Calculated properties

## tetragonal CsLiSnN2 (P-4m2), +0.5% biaxial strain in the (001) plane
PBEsol results
calculated energy gap: 0.49 eV

## InGaSe2, 2D form, +0.8% uniaxial strain in its plane, at right angles to a shortest lattice vector
PBE results
calculated energy gap: 1.37 eV